Crystal, Symmetry, Case, Functional, Density of states N(E) averaged over approximately EF ± 0.2 eV [states/eV per atom]
InYTe2, No. 66, -, HSE06, 0.286
YB6 (yttrium hexaboride), No. 221, "ε_biax = +2% in the (110) plane, all other strains zero", MVS, 0.119
Mg3Pd4Sn2, P-3m1, -, r²SCAN-L, 0.302
Co2Sn3, No. 194, -, r²SCAN, 0.684
ordered Sn0.5Ge0.25Si0.25, No. 187, -, PBEsol, 0.036
ordered ScTe0.75Se0.25, No. 65, "ε = +2.4% along [100], all other strain components zero", SCAN, 0.639
Ge5Si4C, Imm2, +1% biaxial strain in the (001) plane, SCAN, 0.063
Ca2InGaN2, No. 99, -, SCAN, 0.133